Within HSE06-D3(BJ)//r²SCAN+rVV10, the etch step (*Si)3SiF + H2O(g) → (*Si)2SiF(OH) + *SiH (H2O breaking the Si-Si back bond) on Si(111) with a full layer of H, one on each top Si atom (1.15 nm² cell) (remark: not checked against measurements) is found to have an E_ads before reaction (negative = bound) of -0.21 eV and a reaction energy ΔEr from the isolated reactants to the product of -0.09 eV.
Within HSE06-D3(BJ)//r²SCAN+rVV10, the reaction Si3H8(g) → SiH(SiH3)2* + H* (dissociative adsorption; SiH(SiH3)2 goes to the Ge atom and H to the Si atom) at the two atoms of one dimer (bare Si and bare Ge) on 2×1-reconstructed Si(001), otherwise H-terminated (2.36 nm² cell) (remark: not checked against measurements) is found to have an E_ads before reaction (negative = bound) of -0.84 eV and an overall reaction energy, from the separated reactants to the product of -2.64 eV.
Within RPBE//r²SCAN+rVV10, the etch step (*O)3GeF + HCl(g) → (*O)2GeClF + *OH (HCl breaking the Ge-O back bond; Ge in place of the reacting Si atom) on low-cristobalite SiO2(101) carrying 4.9 single silanol (≡Si–OH) sites per nm² (1.63 nm² cell) (remark: not checked against measurements) is found to have an adsorption energy E_ads before reaction (negative = exothermic) of 0.06 eV, an energy of the product state with respect to the non-interacting reactants of 0.42 eV and a reaction energy from separated reactants to product at the most favorable site found of 0.09 eV.
Within rev-vdW-DF2//r²SCAN+rVV10, the etch step (*C)3SiF + HF(g) → (*C)2SiF2 + *CH (HF breaking the Si-C back bond) on SiC (4H polytype, (0001) surface, each top Si singly F-terminated) (0.98 nm² cell) (remark: not checked against measurements; on the hexagonally stacked one of this polytype's two terraces) is found to have an adsorption energy E_ads before reaction (negative = exothermic) of -0.07 eV and an energy of the product state with respect to the non-interacting reactants of 1.31 eV.
Within HSE06-D3(BJ)//r²SCAN+rVV10, the etch step (*Ge)2GeBr2 + HF(g) → (*Ge)GeBr2F + *GeH (HF breaking the Ge-Ge back bond; once the site has reacted with 1 Br2) on Ge(100)-(2×1), with one Br on each dimer atom (1.28 nm² cell) (remark: not checked against measurements; includes the strain of a crowded layer) is found to have an adsorption energy E_ads before reaction (negative = exothermic) of -0.13 eV and a reaction energy from separated reactants to product at the most favorable site found of 0.68 eV.
The reaction GeH4(g) → GeH3* + H* (dissociative adsorption; GeH3 goes to the Al rest atom and H to the Al adatom) at an adatom and the nearest rest atom (bare Al and bare Al) on clean AlN(0001) with a 2×2 Al-adatom reconstruction (1.00 nm² cell) was studied in HSE06-D3(BJ)//r²SCAN+rVV10 (remark: not checked against measurements), where its E_ads before reaction (negative = bound) equals -0.72 eV.
The etch step (*N)2SiF2 + CHF3(g) → (*N)SiF3 + *N(CHF2) (CHF3 breaking the Si-N back bond; once the site has reacted with 1 HF) on amorphous Si3N4 with 4.3 F and 4.3 NH per nm² (at the Si that starts bonded to F at 1.58, F at 1.58, N at 1.72 and N at 1.74 Å, whose 1.72 Å bond breaks, 1.16 nm² cell) was studied in RPBE//r²SCAN+rVV10 (remark: not checked against measurements; one patch of a glass that a learned potential made; one site of one small amorphous model; the surface is metastable, as it has a lower form), where its adsorption energy E_ads before reaction (negative = exothermic) equals 0.04 eV and its reaction energy from separated reactants to product at the most favorable site found equals -0.37 eV.